Calculated properties

When C14H15NO5 (P1) is calculated with r2SCAN+rVV10, the conduction-band density-of-states effective mass is 9.0 m0, the 300 K effective density of conduction-band states NC is 6.8e+20 cm^-3, the gap to the next-higher conduction band is 1.14 eV, the hole effective mass is 13 m0, the hole density-of-states effective mass is 11 m0 and the Nv at 300 K is 9.4e+20 cm^-3.
We ran r2SCAN+U on CuO8Ta2Zn2 (C2/c) and found that its Js is 0.080 T.